GGA-PBE gives a 2D sheet of I1 In1 Te1 (+1.5% uniaxial strain along a shortest lattice vector) an in-plane strain perpendicular to the loading direction of -0.399 %.

GGA-PBE predicts that Ge6 Hf1 Si5 (space group Cm, No. 8) has a calculated density of 4.508 g cm⁻³, an average nearest-neighbour interatomic distance of 2.439 angstrom, a lattice parameter along the a axis of 13.44 angstrom, a lattice constant b of 3.989 angstrom, a unit-cell edge length c of 11.45 angstrom and a conventional unit cell angle β of 115.2 deg.

GGA-PBEsol predicts that ilmenite-type lithium tantalate (space group R-3, No. 148) has a direction-averaged hole mass m_h (harmonic mean) of 1.652 mₑ.

LDA (VWN) predicts that FeReS4 (space group P2/m) has a computed electronic band gap of 0.00 eV.

PET-OMat-S+D3(BJ) (machine-learned potential) gives a 2D sheet of Hf1 S2 Se2 Zr1 (+2% biaxial strain in its plane) a lowest optical phonon frequency at Γ (imaginary shown as negative) of 50.02 cm⁻¹.

rev-vdW-DF2 gives Cd1 Pb1 Se1 Te1 (space group P-6m2, No. 187) a calculated density of 5.671 g cm⁻³, an average nearest-neighbour interatomic distance of 2.817 angstrom, a lattice parameter along the a axis of 4.996 angstrom, a unit-cell edge length c of 14.25 angstrom and a Pb-site bond length averaged over the 4 nearest neighbours of 2.953 angstrom.

r2SCAN meta-GGA predicts that Ir3 La1 (space group R-3m, No. 166) has a density of states within about 0.4 eV of the Fermi energy of 0.821 states/eV per atom.

LDA (VWN) gives Sc2InGaO6 (space group Cm) a computed min. direct gap of 3.455 eV.

GGA-PBEsol predicts that Ge3 Pb1 S4 (space group Cm, No. 8) has a computed electronic band gap of 0.46 eV.

GGA-PBEsol gives Al1 Co6 Ir2 Ta3 (space group Cm, No. 8) (at 6 GPa) a cell volume per atom of 12.7 A^3/atom.

PET-MAD-S 1.6 (machine-learned potential) gives Ge4 Si3 Sn3 (space group Cm, No. 8) (+2% biaxial strain in the (11-20) plane) an E_strained − E_unstrained of 7.799 meV/atom and an avg. in-plane stress (+ = tension) of 2.376 GPa.

GGA-PBEsol predicts that cubic lanthanum chromite (remark: not the ground state; doubtful: the gap is so narrow that the bands may be crossed or inverted) has a computed electronic band gap of 0.04 eV. Experiment gives LaCrO3 (Pnma) a band gap of 3.21 eV (powder).